AgAlSe<sub>2</sub> (11-20) surface (R-3m), 5.6 Å thick by HSE06 => theoretical smallest direct gap 2.287 eV [lab value: bulk AgAlSe2 (chalcopyrite, I-42d): band gap = 2.55 eV]
SnAs (I4mm), neutral As-on-Sn antisite, 32 atoms per supercell by r²SCAN => N(E) within ~0.4 eV of E<sub>F</sub> 0.275 states/eV per atom
GaGeO<sub>3</sub> (P-31m), Si replacing Ga, site fraction 1/6 by MVS => theoretical largest eigenvalue gap in the neighborhood of the Fermi level 3.340 eV, theoretical energy gap between occupied and unoccupied states 0.000 eV
chalcopyrite AgInS<sub>2</sub> (I-42d), Lu replacing Ag, 25% Lu substitution by WC (remark: doubtful) => total spin moment m<sub>s</sub> of the cell 0.005 Bohr magnetons
Ge<sub>2</sub>Sb<sub>2</sub>Se<sub>5</sub> (P-3m1), 2D sheet, 1-layer by r2SCAN+rVV10 => E<sub>vac</sub> − E<sub>CBM</sub> 4.6 eV
YScIn<sub>2</sub>N<sub>4</sub> (P2/m), neutral missing N atom (next to 3 In, 2 Sc and 1 Y), vs. pure elements, 32 atoms/cell by HSE06 (remark: doubtful: it includes the strain energy of another functional's geometry) => formation enthalpy 2.9 eV
Ag<sub>3</sub>PS<sub>4</sub> (Pmn2<sub>1</sub>), Rh replacing P, site fraction 1/4 by PBEsol => substitution energy E<sub>sub</sub> 1.6 eV
Nb<sub>5</sub>Mo<sub>3</sub> (110) surface (P4/mmm), 11.3 Å thick by HSE06 (remark: doubtful: it includes the strain energy of another functional's geometry) => surface energy σ 2.7 J/m²
HgIn<sub>4</sub>P<sub>4</sub>S (R3m) by r²SCAN => unit-cell parameter a 4.177 angstrom, c lattice constant 51.27 angstrom
Sc<sub>2</sub>FeAl<sub>4</sub>Si<sub>2</sub> (I4/mmm), neutral missing Sc atom, 36 atoms per supercell by HSE06 => N(E) within ~0.4 eV of E<sub>F</sub> 0.332 states/eV per atom
Ba<sub>2</sub>AuZn<sub>3</sub> (Fmmm), Cu replacing Au, site fraction 1/4 by PBEsol => substitution energy E<sub>sub</sub> 1.4 eV
Fr2NaAsBr6 (Fm-3m) by PBE0 => theoretical largest eigenvalue gap in the neighborhood of the Fermi level 3.992 eV, theoretical energy gap between occupied and unoccupied states 3.992 eV
Zn2SiF8 (C2/m), (010) surface, 9.7 Å film by HSE06 => E<sub>vac</sub> − E<sub>CBM</sub> 4.0 eV
Hf<sub>3</sub>S<sub>2</sub>SeTe<sub>3</sub>, neutral Se-on-Te antisite in a sheet, vs. pure elements, 36 atoms/cell by PBEsol => formation enthalpy -0.7 eV
Y2Mn3FeSi4 (P-4m2), Ni substituting for Fe, 1 in 4 by PBEsol+DMFT => largest paramagnetic-state d-shell local moment at long times 2.297 Bohr magnetons, highest instantaneous on-site magnetic moment of the d electrons 2.816 Bohr magnetons
TiCrAlC (11-20) surface (P-6m2), 5.8 Å thick by r2SCAN+rVV10 => surface energy σ 2.8 J/m²
Cu2Au2In5Sn3 (Fmm2) by r2SCAN+SOC => theoretical band gap 0.0 eV
Cu<sub>3</sub>GeO<sub>4</sub> (110) surface (Pmn2<sub>1</sub>), 8.3 Å thick by r²SCAN => spin polarisation of the electronic states near the Fermi level -99.83 %, largest on-site spin moment 0.456 Bohr magnetons
Nb6O (C2/m), neutral O vacancy, 28-atom cell, Nb-rich by HSE06 (remark: doubtful: it includes the strain energy of another functional's geometry) => formation enthalpy 0.6 eV
ZrTiV<sub>2</sub>N<sub>4</sub> (R3m) by r²SCAN => unit-cell parameter a 3.022 angstrom, c lattice constant 58.67 angstrom
Ag<sub>5</sub>Al (P-3m1) by r²SCAN => formation energy per atom 0.0 eV per atom
Sc2PdCu2 (I4/mmm) by PET-OMat-S (machine-learned potential) => Voigt–Reuss–Hill shear modulus 39.41 GPa, isotropic Young's modulus in the Voigt–Reuss–Hill (VRH) scheme 105.0 GPa, elastic stiffness constant C<sub>11</sub> 133.7 GPa, elastic stiffness constant C<sub>12</sub> 96.61 GPa, elastic stiffness constant C<sub>13</sub> 81.94 GPa, elastic stiffness constant C<sub>33</sub> 147.0 GPa
Sr<sub>2</sub>WO<sub>5</sub> (C2) by PBEsol => Voigt–Reuss–Hill shear modulus 22.18 GPa, isotropic Young's modulus in the Voigt–Reuss–Hill (VRH) scheme 59.53 GPa, highest zone-center phonon frequency of the computed cell 823.7 cm^-1, Poisson's ratio (Hill) 0.342, longitudinal wave velocity of the polycrystalline aggregate 4.161 km s⁻¹, transverse sound velocity v<sub>t</sub> of the polycrystalline aggregate 2.039 km s⁻¹
Mg<sub>4</sub>BeZnS<sub>4</sub>Se<sub>2</sub> (Amm2) by r²SCAN (remark: doubtful) => hole effective mass (harmonic mean over directions) 0.589 mₑ
SrPtCuZn (R3m), Ag substituting for Zn, 1 in 8 by HSE06 => N(E) within ~0.4 eV of E<sub>F</sub> 0.316 states/eV per atom
Ni4SnSiO8 (F-43m) by rSCAN => largest on-site spin moment 1.652 Bohr magnetons
ZrTiSn (100) surface (I4/mmm), 7.9 Å thick by HISS (remark: doubtful) => net magnetization 0.6 μ_B/atom
MoVC<sub>2</sub>, thin (10-10)-oriented layer, thickness ~10 Å, B replacing the outermost C atoms by HSE06 => work function Φ 4.8 eV
TiNbGaC (P-3m1), neutral missing C atom (next to 6 Nb), 32 atoms per supercell by r²SCAN => N(E) within ~0.4 eV of E<sub>F</sub> 0.474 states/eV per atom
NaPoSe<sub>2</sub> (101) surface (I4<sub>1</sub>/amd), 10.7 Å thick by TM (remark: doubtful: it includes the strain energy of another functional's geometry) => surface energy σ 0.3 J/m²
TiCoAgAl (P4mm), neutral missing Ag atom, vs. pure elements, 32 atoms/cell by r2SCAN+rVV10 (remark: doubtful: it includes the strain energy of another functional's geometry) => formation enthalpy 0.2 eV
ordered Ta<sub>2</sub>W<sub>2.5</sub>Mo<sub>0.5</sub> (P4/mmm), Ti replacing Ta (site 1 of 2), site fraction 1/16 by r2SCAN+SOC (remark: doubtful: it includes the strain energy of another functional's geometry) => substitution energy E<sub>sub</sub> 0.5 eV